Calculated properties

Crystal & Symmetry & System & Method & B$_0$ [GPa] \\
\hline
ZrYN$_2$ & P4/mmm & - & r²SCAN & 214 \\
In$_3$ZnRh$_2$Y$_3$ & P-62m & - & PET-OMAD-S (machine-learned potential) & 90 \\
Ni$_3$SrO$_4$ & Pm-3n & - & rigid-ion Morse (force field) & 121 \\
Pd$_3$Ta & Pmmn & on the lattice of TaNi3 & PET-OMat-S (machine-learned potential) & 603 \\
Mo3Te4 & R-3 & - & GGA-PBEsol & 43 \\
Ta3Cr5 & Cmmm & - & PET-OMat-S (machine-learned potential) & 210 \\
MoNi5Si6 & P4mm & - & GGA-PBEsol & 195 \\
ZrSn3S7Se & R3m & - & MACE-MPA-0 (machine-learned potential) & 35 \\
SnCu$_3$CdMg & P6$_3$mc & - & PET-OMAD-S (machine-learned potential) & 94 \\
NbZr$_3$CN$_2$ & Imm2 & - & PET-OMat-S (machine-learned potential) & 202 \\
Pb$_5$SSe$_4$ & Immm & - & SevenNet-0 (machine-learned potential) & 43 \\
AuSr$_2$O$_2$I & R-3m & on the lattice of Ba2AuO2I & r²SCAN & 23 \\